{"formula": "TaMn2Ge", "sg": "P4/mmm", "case": "Hf substituting for Ta (Hf_Ta), 1 in every 8 substituted", "xc": "PBEsol+DMFT", "largest local d moment surviving at long times in the paramagnet [μB]": 0.606, "highest instantaneous on-site magnetic moment of the d electrons [μB]": 1.944}
{"formula": "PdNiCu", "sg": "I4mm", "xc": "PBEsol+DMFT", "largest local d moment surviving at long times in the paramagnet [μB]": 0.536, "highest instantaneous on-site magnetic moment of the d electrons [μB]": 1.028, "quasiparticle mass renormalisation": 2.628}
{"formula": "ZrVTe4", "sg": "P2/m", "xc": "PBEsol+DMFT", "largest local d moment surviving at long times in the paramagnet [μB]": 1.540, "highest instantaneous on-site magnetic moment of the d electrons [μB]": 2.307, "quasiparticle mass renormalisation": 2.485}
{"formula": "CuAlTe2", "sg": "I-42d", "case": "Mn substituting for Cu (Mn_Cu), 1 in every 8 substituted", "xc": "PBEsol+DMFT", "largest local d moment surviving at long times in the paramagnet [μB]": 3.848, "highest instantaneous on-site magnetic moment of the d electrons [μB]": 3.893}
{"formula": "Rh3Ni4", "case": "(001) film, slab thickness ca. 12 Å, Miller indices {100} in the underlying cubic lattice, Co substitution at the outermost Rh positions", "xc": "PBEsol+DMFT", "largest local d moment surviving at long times in the paramagnet [μB]": 1.781, "highest instantaneous on-site magnetic moment of the d electrons [μB]": 1.930}
{"formula": "FeIr4Zn", "case": "(110) film, about 8 Å thick, with Os for the outermost Fe", "xc": "PBEsol+DMFT", "largest local d moment surviving at long times in the paramagnet [μB]": 0.968, "highest instantaneous on-site magnetic moment of the d electrons [μB]": 2.067, "quasiparticle mass renormalisation": 1.213}
{"formula": "Sc2Rh6B(111)", "sg": "Fm-3m", "case": "4.6 Å thick film", "xc": "PBEsol+DMFT", "largest local d moment surviving at long times in the paramagnet [μB]": 0.167, "highest instantaneous on-site magnetic moment of the d electrons [μB]": 1.227, "quasiparticle mass renormalisation": 1.247}
{"formula": "CrRh3(0001)", "sg": "P6_3/mmc", "case": "4.2 Å thick film", "xc": "PBEsol+DMFT", "largest local d moment surviving at long times in the paramagnet [μB]": 3.665, "highest instantaneous on-site magnetic moment of the d electrons [μB]": 3.897}
{"formula": "LiNbOsSn(110)", "sg": "F-43m", "case": "6.7 Å thick film", "xc": "PBEsol+DMFT", "largest local d moment surviving at long times in the paramagnet [μB]": 0.215, "highest instantaneous on-site magnetic moment of the d electrons [μB]": 1.765, "quasiparticle mass renormalisation": 1.071}
{"formula": "L12 CrPt3", "xc": "PBEsol+DMFT", "largest local d moment surviving at long times in the paramagnet [μB]": 3.504, "highest instantaneous on-site magnetic moment of the d electrons [μB]": 3.754}
{"formula": "Pd4Ag3Te", "sg": "I4/mmm", "xc": "PBEsol+DMFT", "largest local d moment surviving at long times in the paramagnet [μB]": 0.019, "highest instantaneous on-site magnetic moment of the d electrons [μB]": 0.616}
{"formula": "CoPdNi2(110)", "sg": "P4/mmm", "case": "3.6 Å thick film", "xc": "PBEsol+DMFT", "largest local d moment surviving at long times in the paramagnet [μB]": 1.780, "highest instantaneous on-site magnetic moment of the d electrons [μB]": 1.922}